Computed values

[LDA on r²SCAN+rVV10 geometries] unsupported (001) nanosheet comprising 4 cationic layers of orthorhombic Pca21-HfO2, polar c axis, 2 O replaced by 2 F apiece on each surface per 26 Å² cell, faces labeled by the as-cut polarization (remark: not checked against measurements; the film left that phase as it relaxed, and what it became depends on the search): area-normalized excess energy ΔE/2A (average of both faces, relative to the crystal and free HF and H2O at 0 K) = -1.555 J/m², E_form referenced to monoclinic P21/c bulk and free molecular HF and H2O at 0 K = -587.1 meV per cation, vacuum level (VL) offset of the +P face with respect to the −P face = 0.00 eV
[PBEsol on r²SCAN+rVV10 geometries] a free-standing (001) film of 6 cation layers cut from tetragonal (P42/nmc) ZrO2, indexed on a 3.6 × 3.6 × 5.2 Å cell, with 1 HF taken up on each face per 26 Å² cell (remark: not checked against measurements; the film left that phase as it relaxed, and what it became depends on the search): slab energy in excess of the bulk crystal and free HF at 0 K, divided by the total area of both surfaces = -0.033 J/m², energy with respect to the bulk monoclinic (P21/c) phase and isolated HF at 0 K = 69.8 meV per cation, reaction energy per HF taken up by the bare film (negative if exothermic) = -2.237 eV
[r²SCAN+rVV10] unsupported (101) nanosheet comprising 8 cationic layers of orthorhombic Pca21-Hf0.5Zr0.5O2, polar along c, Hf and Zr ordered in alternate layers, after adsorption of 2 H2O on each face of the 37 Å² cell (remark: not checked against measurements; includes the effect of the field from its faces' net charge; it may have no barrier to the lower form; only metastable): slab energy in excess of the bulk crystal and free H2O at 0 K, divided by the total area of both surfaces = 0.614 J/m², energy with respect to the bulk monoclinic (P21/c) phase and isolated H2O at 0 K = 215.0 meV per cation, excess energy over the most stable geometry identified for the same slab = 99 meV per cation